DFT results

Task: estimate the r²SCAN+rVV10 result for KNi3Si6 (#164).
Answer: computed bandgap 0.00 eV

Task: estimate the HSE06 hybrid DFT result for BiAsO3 (Pna21).
Answer: computed smallest direct gap 4.06 eV